DFT results

At the r²SCAN level, Mn2Pt9As [P4/mmm] shows a Mn spin moment magnitude (with SOC) of 4.11 μB and a spin contribution to the total magnetic moment with SOC of 9.89 μB per formula unit.

At the r²SCAN level, HfTi2AgN [P4/mmm, tetragonal] shows a Ti spin moment magnitude (with SOC) of 0.33 μB.

According to r²SCAN, monoclinic HfZrFeSi$_2$ [C2/m] has a Fe spin moment magnitude (with SOC) of 1.64 μB.

At the r²SCAN level, orthorhombic Ni$_3$Ir$_2$Cu [Fddd] shows an Ir spin moment magnitude (with SOC) of 0.35 μB and a spin contribution to the total magnetic moment with SOC of 2.38 μB per formula unit.

At the r2SCAN+rVV10 level, monoclinic Na$_3$Ce$_2$NpTe$_6$ [C2/m] shows a Ce spin moment magnitude (with SOC) of 1.05 μB, a Np spin moment magnitude (with SOC) of 3.68 μB and a spin contribution to the total magnetic moment with SOC of 5.87 μB per formula unit.

According to r2SCAN+U, cubic EuNiAmSbO$_6$ [F$\bar{4}$3m] has a Eu spin moment magnitude (with SOC) of 6.57 μB, a Ni spin moment magnitude (with SOC) of 1.69 μB, an Am spin moment magnitude (with SOC) of 5.92 μB and a spin contribution to the total magnetic moment with SOC of 10.82 μB per formula unit.

According to r2SCAN+U+rVV10, tetragonal Tl$_2$VBr$_5$Cl [I4mm] has a V spin moment magnitude (with SOC) of 1.00 μB.

At the r²SCAN level, orthorhombic CrAu$_{14}$Sb [Amm2] shows a Cr spin moment magnitude (with SOC) of 3.82 μB.